First-principles data

Crystal, System, Functional, Enthalpy relative to the bcc phase [meV atom⁻¹]
hcp Mn, at 6 gigapascals, MEAM (force field), -17.37